First-principles data

[transition-state theory on CCSD(T)//PBE0-D3(BJ)] the gas-phase reaction SnMe3(OEt) → SnMe3(OH) + C2H4 (remark: not checked against measurements): log10 of the high-pressure rate constant in s⁻¹ (200 °C) = -15.0, log10 of the high-pressure rate constant in s⁻¹ (300 °C) = -10.0, log10 of the high-pressure rate constant in s⁻¹ (400 °C) = -6.4
[transition-state theory on ωB97M(2)//PBE0-D3(BJ)] gas-phase reaction Al(NMe2)3 → AlH(NMe2)2 + MeN=CH2 (remark: not checked against measurements): log10 of the high-pressure rate constant in s⁻¹ (200 °C) = -6.8, log10 of the high-pressure rate constant in s⁻¹ (300 °C) = -3.2, log10 of the high-pressure rate constant in s⁻¹ (400 °C) = -0.7
[transition-state theory on ωB97M-V//PBE0-D3(BJ)] the gas-phase reaction Zr(OEt)4 → Zr(OH)(OEt)3 + C2H4 (remark: not checked against measurements): log10 of the high-pressure rate constant in s⁻¹ (200 °C) = -16.5, log10 of the high-pressure rate constant in s⁻¹ (300 °C) = -11.0, log10 of the high-pressure rate constant in s⁻¹ (400 °C) = -7.2
[transition-state theory on r2SCAN-D4//PBE0-D3(BJ)] gas-phase reaction Ag(NMe2) → AgH + MeN=CH2 (remark: not checked against measurements): log10 of the high-pressure rate constant in s⁻¹ (200 °C) = -2.7, log10 of the high-pressure rate constant in s⁻¹ (300 °C) = 0.2, log10 of the high-pressure rate constant in s⁻¹ (400 °C) = 2.2
[transition-state theory on CCSD(T)//PBE0-D3(BJ)] gas-phase reaction WHF5 → WF4 + HF (remark: not checked against measurements): log10 of the high-pressure rate constant in s⁻¹ (200 °C) = -1.8, log10 of the high-pressure rate constant in s⁻¹ (300 °C) = 1.0, log10 of the high-pressure rate constant in s⁻¹ (400 °C) = 2.9
[transition-state theory on CCSD(T)//PBE0-D3(BJ)] gas-phase reaction Zn(OMe)2 → ZnH(OMe) + HCHO (remark: not checked against measurements): log10 of the high-pressure rate constant in s⁻¹ (200 °C) = -4.5, log10 of the high-pressure rate constant in s⁻¹ (300 °C) = -1.4, log10 of the high-pressure rate constant in s⁻¹ (400 °C) = 0.7
[transition-state theory on ωB97M(2)//PBE0-D3(BJ)] gas-phase reaction Ti(C5Me5)(OtBu)3 → Ti(C5Me5)(OH)(OtBu)2 + Me2C=CH2 (remark: not checked against measurements): log10 of the high-pressure rate constant in s⁻¹ (200 °C) = -11.8, log10 of the high-pressure rate constant in s⁻¹ (300 °C) = -7.4, log10 of the high-pressure rate constant in s⁻¹ (400 °C) = -4.2
[transition-state theory on CCSD(T)//PBE0-D3(BJ)] gas-phase reaction WO2(OiPr)2 → WO2H(OiPr) + Me2CO (remark: not checked against measurements): log10 of the high-pressure rate constant in s⁻¹ (200 °C) = -6.8, log10 of the high-pressure rate constant in s⁻¹ (300 °C) = -3.2, log10 of the high-pressure rate constant in s⁻¹ (400 °C) = -0.7